Calculated properties

Tl4Pu3TiS8 (R-3m); r2SCAN+rVV10; abs(m_spin) on Pu (SOC) 4.50 Bohr magnetons; abs(m_spin) on Ti (SOC) 0.84 Bohr magnetons; total spin magnetization with SOC 15.52 μB per formula unit